Simulation summary

monoclinic MgMnMo₂N₄ in P2/c, T = 600 K / r²SCAN / wavenumber below which vibrational modes carry 50% of the heat current: 193 cm⁻¹ / wavenumber below which vibrational modes carry 90% of the heat current: 317 cm⁻¹
monoclinic CrSbO₅ in C2/c, T = 600 K / r2SCAN+U / wavenumber below which vibrational modes carry 50% of the heat current: 63 cm⁻¹ / wavenumber below which vibrational modes carry 90% of the heat current: 182 cm⁻¹